First-principles data

[DFT (r2SCAN)] Sm3Ru2Ge4 [C2/m]: density = 8.45 g/cm3, formation energy ΔE_cp relative to the most competing phases = 19 meV per atom, DOS at E_F = 0.43 per eV per atom
[DFT (r2SCAN)] Cu4Al3Te7 [Cmc21]: density = 5.39 g/cm3, formation energy ΔE_cp relative to the most competing phases = 12 meV per atom, E_coh = 3.38 eV per atom, DOS at E_F = 0.21 per eV per atom
[DFT (r2SCAN)] Co2Ni5Ga4Sb4 [R-3m]: density = 8.63 g/cm3, formation energy ΔE_cp relative to the most competing phases = 45 meV per atom, DOS at E_F = 0.42 per eV per atom
[r2SCAN+rVV10] HgGaSbTe [R3m]: density = 6.88 g/cm3, formation energy ΔE_cp relative to the most competing phases = 29 meV per atom, E_coh = 2.45 eV per atom
[DFT (r2SCAN)] Zr15V2W31O128 [R3]: density = 4.96 g/cm3, formation energy ΔE_cp relative to the most competing phases = 59 meV per atom, E_coh = 6.64 eV per atom
[DFT (r2SCAN)] ScTaC2 [I4_1/amd]: density = 8.94 g/cm3, formation energy ΔE_cp relative to the most competing phases = 19 meV per atom, E_coh = 7.61 eV per atom, DOS at E_F = 0.12 per eV per atom
[DFT (PBEsol)] Ca5Y4Ge10 [Cmmm]: density = 4.92 g/cm3, DOS at E_F = 0.35 per eV per atom
[DFT (r2SCAN)] Gd2Si2O7 [P-1]: density = 5.91 g/cm3, formation energy ΔE_cp relative to the most competing phases = -25 meV per atom, E_coh = 6.81 eV per atom; vs lab value: density 5820 kg/m³ (293 K)
[DFT (r2SCAN)] HfNi2Zn3 [P6/mmm]: density = 9.86 g/cm3, formation energy ΔE_cp relative to the most competing phases = 13 meV per atom, E_coh = 3.67 eV per atom, DOS at E_F = 0.69 per eV per atom
[r2SCAN+U] KAg23YNi7F48 [P-1]: density = 5.93 g/cm3, formation energy ΔE_cp relative to the most competing phases = 31 meV per atom
[DFT (r2SCAN)] Ca9CdO10 [Cmmm]: density = 3.84 g/cm3, formation energy ΔE_cp relative to the most competing phases = 1 meV per atom, E_coh = 5.44 eV per atom
[DFT (r2SCAN)] CoNiPt2 [P4/mmm]: density = 15.95 g/cm3, formation energy ΔE_cp relative to the most competing phases = 7 meV per atom, E_coh = 5.32 eV per atom, DOS at E_F = 0.99 per eV per atom
[DFT (r2SCAN)] ordered K1.2Li0.8BaMgH6 [P1]: density = 2.63 g/cm3, formation energy ΔE_cp relative to the most competing phases = 12 meV per atom, E_coh = 2.48 eV per atom
[DFT (r2SCAN)] MoGaB [Cmcm]: density = 8.42 g/cm3, formation energy ΔE_cp relative to the most competing phases = 43 meV per atom, E_coh = 5.20 eV per atom, DOS at E_F = 0.23 per eV per atom
[DFT (r2SCAN)] Ca8Ga15AlO32 [Pm]: density = 5.53 g/cm3, formation energy ΔE_cp relative to the most competing phases = 11 meV per atom, E_coh = 5.25 eV per atom
[DFT (r2SCAN)] Cu2MgTiO4 [Pmn2_1]: density = 4.61 g/cm3, formation energy ΔE_cp relative to the most competing phases = 193 meV per atom, E_coh = 5.22 eV per atom
[DFT (r2SCAN)] ScBeAlC2 [P3m1]: density = 3.37 g/cm3, formation energy ΔE_cp relative to the most competing phases = -39 meV per atom, E_coh = 5.87 eV per atom
[r2SCAN+rVV10] Ba6Al2Se9 [I4/m]: density = 4.93 g/cm3, formation energy ΔE_cp relative to the most competing phases = 23 meV per atom, E_coh = 4.68 eV per atom
[r2SCAN+rVV10] Rb2MgS2 [Ibam]: density = 2.91 g/cm3, formation energy ΔE_cp relative to the most competing phases = -36 meV per atom, E_coh = 3.44 eV per atom
[r2SCAN+U] ZnAlCrO4 [Imma]: density = 5.01 g/cm3
[r2SCAN+rVV10] Ba2AlSe3 [C2/m]: density = 4.37 g/cm3, formation energy ΔE_cp relative to the most competing phases = 112 meV per atom, E_coh = 4.53 eV per atom
[DFT (r2SCAN)] Hf6N2Po [P2_12_12]: density = 12.57 g/cm3, formation energy ΔE_cp relative to the most competing phases = 11 meV per atom, E_coh = 6.58 eV per atom, DOS at E_F = 0.36 per eV per atom
[r2SCAN+rVV10] Cs2ZnHfS4 [Fddd]: density = 4.21 g/cm3, formation energy ΔE_cp relative to the most competing phases = 52 meV per atom, E_coh = 4.31 eV per atom
[DFT (r2SCAN)] BaBi4Ti4O15 [Cc]: density = 7.41 g/cm3, formation energy ΔE_cp relative to the most competing phases = 13 meV per atom, E_coh = 5.53 eV per atom; vs lab value: BaBi4Ti4O15 (bismuth layer structure): density 7.473 g/cm³ (theoretical (X-ray) density)